PBE run on NaHgAsS3 [Cc, #9] (remark: doubtful) finished: β of the conventional cell = 113.0 °
LDA run on BaCaHf2O6 [Pm, #6] (remark: doubtful) finished: β of the conventional cell = 90.10 °
rVV10 run on ReMoTe4 [Pm, #6] (remark: doubtful) finished: β of the conventional cell = 92.43 °